{"compound": "H-passivated Si(110) (initially one H per top-layer Si) with HCl added at a coverage of 4.8 nm⁻²", "system": "recoil ejection of H from the surface, H atom 0.81 Å below the topmost atom, with 1 H-Si bond to the surface, recoil along the outward surface normal, 1.25 nm² cell, 0 K", "method": "RPBE on r²SCAN geometries", "remark": "the same calculation in r2SCAN missed its lab check on differences between elements' cohesive energies", "single-point removal energy of neutral H with no geometry optimization [eV]": 3.64}
{"compound": "tetragonal (P42/nmc) HfO2 with Sc on 12.5% of the cation sites and Mo on 6.25% of the cation sites", "system": "stress-free, one quasi-random Hf26Sc4Mo2O64 cell", "method": "r2SCAN meta-GGA", "remark": "not checked against measurements; the tetragonal cell is distorted, and is tetragonal only on average", "mean optical dielectric constant": 4.87}
{"compound": "vitreous HfSiO4", "system": "reaction Si-O + NH3 → Si-NH2 + H-O of one molecule with one Si-O bond, at a typical Si–O–Si linkage of 138°, breaking bond 1.62 Å, target Si bonded to 4 O, leaving O to 2 Si", "method": "transition-state theory on r²SCAN+rVV10", "remark": "not checked against measurements; a learned potential made the glass; other bonds change too; the search is unsure in glasses with a metal; no tunnelling or back reaction", "log10 per-bond rate (s⁻¹, equilibrated with 1 bar of gas, 400 °C)": -11.5, "log10 per-bond rate (s⁻¹, equilibrated with 1 bar of gas, 900 °C)": -4.3}
{"compound": "amorphous-phase Ga2O3", "system": "O atom (bonded to 3 Ga; 2.32 Å from the defect) at an O vacancy (charge +2; the missing O was bonded to 4 Ga; nearest metals Ga at 2.0 Å, Ga at 2.1 Å, Ga at 2.5 Å, Ga at 2.7 Å and Ga at 3.1 Å)", "method": "HSE06 on r²SCAN geometries", "remark": "such values missed their lab check; a learned potential made the glass", "¹⁷O QCC (C_Q) [MHz]": 3.71}